Calculations on Na3NiGa2O6 (C2/m) with HSE yield a theoretical lowest direct bandgap of 2.39 eV.
With r²SCAN shifted to the HSE06 gap, we obtain for AgCuS (Fddd) a refractive index extrapolated to infinite wavelength of 2.81, an electronic part of the relative permittivity (ε_el) of 7.88, a refractive index at 589 nm of 3.25, a long-wavelength birefringence of 0.225, a 589 nm birefringence of 0.361 and a photon energy at which the direct absorption coefficient reaches 1 μm⁻¹ of 2.05 eV.